First-principles data

r2SCAN meta-GGA run on monoclinic La4Mg3Ni2 (P2/m) finished: mean Bader basin volume (La) = 28.5 Å³, mean Bader basin volume (Mg) = 26.7 Å³, mean Bader basin volume (Ni) = 24.9 Å³
r2SCAN meta-GGA run on hexagonal PbSe2Ta (P-6m2) finished: energy of formation = -0.69 eV/atom
r2SCAN+rVV10 run on monoclinic GaI4LiTl2 (P2/m) finished: distance to the next valence band = 1.64 eV
r2SCAN meta-GGA run on Hf4SnC2S (P-6m2) finished: interband ε2 (0.5 eV) = 37, interband ε2 (0.75 eV) = 28, interband ε2 (1 eV) = 30, interband ε2 (1.25 eV) = 28, interband ε2 (1.5 eV) = 24, interband ε2 (2 eV) = 15
r2SCAN+rVV10 run on orthorhombic Ag2Cl3Cs (Immm) finished: hole mass (along b) = 0.42 m_e, hole mass (along a) = 3.3 m_e
r2SCAN meta-GGA run on tetragonal AgBF5 (P4/n) finished: gap slope with pressure = 9.5 meV/GPa, calculated gap slope with log volume = -0.31 eV, calculated least direct gap slope with log volume = 0.15 eV, log moment slope with log volume = 0.33, hydrostatic bulk modulus = 32.4 GPa
r2SCAN meta-GGA run on tetragonal Cu3PtSb4Sr2 (P-4m2) finished: density = 7.68 g/cm³
r2SCAN meta-GGA run on orthorhombic NiPt2Sr2 (Immm) finished: interband ε2 (0.5 eV) = 63, interband ε2 (0.75 eV) = 26, interband ε2 (1 eV) = 22, interband ε2 (1.25 eV) = 16, interband ε2 (1.5 eV) = 14, interband ε2 (2 eV) = 14
r2SCAN meta-GGA run on monoclinic Cs2GeO12W3 (C2) finished: distance to the next valence band = 0.04 eV
HSE06 hybrid DFT run on pyrochlore O7V2Y2 finished: calculated band gap = 2.03 eV
r2SCAN meta-GGA run on Ca6AuZn5 (Cmmm) finished: states at the Fermi level per eV per atom of its element (Ca 3d) = 0.60, states at the Fermi level per eV per atom of its element (Au 5d) = 0.051, states at the Fermi level per eV per atom of its element (Zn 3d) = 0.005
r2SCAN meta-GGA run on Pd5Pt5Al2 (C2/m) finished: calculated band gap = 0.00 eV
HSE06 hybrid DFT run on monoclinic AlCsP2S6Te (C2) finished: calculated least direct gap = 3.08 eV, calculated band gap with spin-orbit coupling = 2.80 eV, calculated least direct gap with spin-orbit coupling = 3.00 eV
r2SCAN meta-GGA run on rhombohedral Hf2Ir3V (R-3m) finished: plasma frequency = 3.69 eV, rms Fermi velocity = 3.35 ×10⁵ m/s, resistivity times mean free path = 12.8 ×10⁻¹⁶ Ω m², lowest plasma frequency = 3.57 eV, highest plasma frequency = 3.93 eV, resistivity times mean free path along best axis = 11.9 ×10⁻¹⁶ Ω m²
r2SCAN+rVV10 run on KNaS2 (P-62m) finished: distance to the next valence band = 0.00 eV
HSE06 hybrid DFT run on trigonal CaCl6CsTm (P312) (remark: 4f levels left out) finished: calculated least direct gap = 7.21 eV
r2SCAN meta-GGA run on Na2SeO3 (P21/c) finished: mean Bader charge (Na) = 0.88 e, mean Bader charge (Se) = 1.99 e, mean Bader charge (O) = -1.25 e
r2SCAN meta-GGA run on augelite (Al2H3O7P) finished: mean electron mass = 0.50 m_e
r2SCAN meta-GGA run on orthorhombic Ge4Nb3Sc2 (Pnma) finished: elastic constant (C44) = 99.9 GPa, elastic constant (C55) = 85.2 GPa, elastic constant (C66) = 73.7 GPa
r2SCAN meta-GGA run on rhombohedral BaSn3Zn3 (R-3m) finished: nearest neighbours (Zn–Zn) = 2.56 Å, nearest neighbours (Zn–Sn) = 2.80 Å, nearest neighbours (Ba–Zn) = 3.54 Å
r2SCAN meta-GGA run on tetragonal As3Ir4La2Sn (P-4m2) (remark: metallic, and in good metals electrons carry most of the heat) finished: bulk over shear modulus = 2.91, longitudinal sound speed = 4.37 km/s, transverse sound speed = 2.12 km/s, mean sound speed = 2.39 km/s, Debye temperature = 265 K, minimum lattice thermal conductivity = 0.67 W/(m K)
r2SCAN meta-GGA run on monoclinic IrLa2Sn3 (Cm) finished: interband ε2 (3 eV) = 14, interband ε2 (5 eV) = 8.7
r2SCAN+U run on LaYNpO6 (P-31c) finished: field gradient Vzz (La) = 4.46 ×10²¹ V/m², field gradient's asymmetry (La) = 0.00, quadrupole coupling size (La) = 22.2 MHz, highest NQR line (La) = 4.76 MHz, field gradient Vzz (Y) = 8.46 ×10²¹ V/m², field gradient's asymmetry (Y) = 0.00
r2SCAN+rVV10 run on triclinic I15La10Os2 (P-1) finished: nearest neighbours (La–Os) = 2.74 Å, nearest neighbours (La–I) = 3.21 Å